Computed values

- LuMn₆AlGe₅(112̄0) surface in P6̄m2, hexagonal: DFT (r2SCAN) surface energy σ 1.41 J/m2
- Zr8O3N in P2/m, (110) surface: DFT (r2SCAN) surface energy σ 1.99 J/m2
- SnSiTe₂(110) surface in Pm, monoclinic: r²SCAN+rVV10 surface energy σ 0.28 J/m2
- NbBr₄(110) surface in C2/m, monoclinic: r²SCAN+rVV10 surface energy σ 0.25 J/m2